| Compound | Case | Method | P-In distance at the transition state (a bond that the reaction forms) [Å] | H-As distance at the transition state (a bond that the reaction forms) [Å] | P-H distance at the transition state (a bond that the reaction breaks) [Å] | Lower bound on the transition state's imaginary frequency [cm-1] |
|---|---|---|---|---|---|---|
| clean β2(2×4)-reconstructed InAs(001) | reaction PH2C(CH3)3(g) → PHC(CH3)3* + H* (dissociative adsorption; PHC(CH3)3 goes to the In atom and H to the As atom) at a threefold atom at the trench's edge and the dimer atom that it bears (bare In and bare As), 2.96 nm² cell | r2SCAN+rVV10 | 2.55 | 1.78 | 1.79 | 707 |